Computed values

Si-terminated CoSi2(111)/Ru(0001) coincidence interface containing interstitial F, one solute atom per 0.86 nm², matched at 7:13 surface cells, rotated by 5.2°, Ru strained by 2% and 2%
functional: r²SCAN
remark: not checked against measurements; an idealized interface, with no sites tried inside the Ru; the conductor would break within itself first
free-surface segregation energy from its most stable form, which pushes one Co off its site into an interstice, in bulk CoSi2 (negative if bound) (solute on the Ru fracture surface): -2.58 eV